Zn2HgCdS4 (P3m1) was studied in PET-OMAD-S (machine-learned potential), where its bulk modulus B0 equals 65 GPa.
Within r2SCAN, Ir2GeSi (Pmm2) is found to have a mean atomic volume of 14.2 A^3/atom.